DFT results

- (11-22) grain boundary in Ru with S at interstitial site 1 and a vacancy at the compressed site: LDA (VASP, on a learned potential's structure, mesh ang: 40) grain boundary segregation energy per defect -1.62 eV, grain boundary formation energy 0.757 J/m2
- oxidative addition of the H$_{3}$C–SnH$_{3}$ bond to B(OH): OrbMol (a learned potential, on PBE0 structures) insertion barrier ΔE‡ 96.06 kJ mol⁻¹, ΔE$_{r}$ -223.78 kJ mol⁻¹, triplet energy of the inserting species relative to its singlet 276.15 kJ mol⁻¹
- oxygen on Pt(111) at -3.5% strain: PET-MAD (a learned potential) adsorption energy of oxygen at a coverage of 1/4 ML -1.83 eV, adsorption energy of oxygen on increasing the coverage from 1/4 to 1/2 ML -0.868 eV, differential adsorption energy of oxygen on going from 1/2 to 1 monolayer 0.531 eV, out-of-plane O vibration frequency at 1/4 monolayer 495 1/cm
- Ru(11-21) GB with C_i at site 2 and C_i at site 3: PET-MAD (a learned potential) grain boundary segregation energy per defect -0.203 eV, grain boundary formation energy 0.371 J/m2, excess volume V$_{ex}$ 0.630 Å